DFT results

| Crystal | System | Theory | Remark | T_low of the atomic layer deposition window, scanned from 50 to 400 °C [°C] |
|---|---|---|---|---|
| thermal ALD of Ru on Ru(0001) using Ru(CH2CHCHCH2)(CO)3 and HCOOH | doses: 10 Pa for 2 s then 100 Pa for 10 s, with 5 s purges | a mean-field microkinetic model on rev-vdW-DF2 (worse than guessing on published processes) | this model missed its lab check; the precursor already loosens a ligand as it lands; the model has no sink for the precursor's carbon, so any that stays limits growth; rests on which adsorbates are assumed to crowd each other; the precursor may go on decomposing, so the real window may end far lower; the film may be impure | 375 |